Calculated properties

At the r2SCAN+rVV10 shifted to the HSE06 gap level, GdTbCl6 [C2] shows a refractive index along c* at a wavelength of 589 nm of 1.70, a na(589 nm) of 1.73 and a b-axis refractive index at 589 nm of 1.74.
According to r2SCAN shifted to the HSE06 gap, MgInCrS4 [Imma, No. 74] has a na(589 nm) of 2.72, a b-axis refractive index at 589 nm of 2.63 and an index of refraction along c at a wavelength of 589 nm of 2.66.
At the r2SCAN+rVV10 shifted to the HSE06 gap level, C3H6BiN9O [P21/c] shows a b-axis refractive index at 589 nm of 1.78, a n at 589 nm along the indicatrix axis 26° from the crystallographic c axis of 2.04 and a 589 nm refractive index along an indicatrix axis inclined at 27° to a of 2.43.
At the r2SCAN shifted to the HSE06 gap level, SrAg2F6 [Cmcm, No. 63] shows a na(589 nm) of 1.72, a b-axis refractive index at 589 nm of 1.59 and an index of refraction along c at a wavelength of 589 nm of 1.80.
According to r2SCAN shifted to the HSE06 gap, TaNbPt2Ga2 [Pm, No. 6] has a 589 nm index of refraction with vibration direction approximately normal to (100) of 5.46, a b-axis refractive index at 589 nm of 5.49 and a n at 589 nm along the indicatrix axis 3° from the crystallographic c axis of 5.50.
At the r2SCAN+rVV10 shifted to the HSE06 gap level, C2H5Cl3O [Pca21, No. 29] shows a na(589 nm) of 1.63, a b-axis refractive index at 589 nm of 1.63 and an index of refraction along c at a wavelength of 589 nm of 1.58.
At the r2SCAN+rVV10 shifted to the HSE06 gap level, Rb2TmYSe4 [P2/m, No. 10] shows a refractive index along c* at a wavelength of 589 nm of 2.30, a b-axis refractive index at 589 nm of 2.44 and a na(589 nm) of 2.44.
According to r2SCAN+rVV10 shifted to the HSE06 gap, PtSn(NH3)4Cl6 [Cmce, No. 64] has a na(589 nm) of 1.77, a b-axis refractive index at 589 nm of 1.78 and an index of refraction along c at a wavelength of 589 nm of 1.77.
According to r2SCAN shifted to the HSE06 gap, AuScS2 [R3m, No. 160] has an ordinary refractive index at 589 nm of 3.35 and an index of refraction along c at a wavelength of 589 nm of 3.78.
At the r2SCAN shifted to the HSE06 gap level, Ca2GeS3 [Immm, No. 71] shows a na(589 nm) of 2.84, a b-axis refractive index at 589 nm of 4.32 and an index of refraction along c at a wavelength of 589 nm of 2.78.
According to r2SCAN+rVV10 shifted to the HSE06 gap, FrCu3SeS [P3m1, No. 156] has an ordinary refractive index at 589 nm of 2.57 and an index of refraction along c at a wavelength of 589 nm of 2.16.
According to r2SCAN+rVV10 shifted to the HSE06 gap, NaNbOBr4 [C2, No. 5] has a b-axis refractive index at 589 nm of 2.12, a 589 nm index of refraction with vibration direction approximately normal to (100) of 2.46 and a n at 589 nm along the indicatrix axis 7° from the crystallographic c axis of 2.58.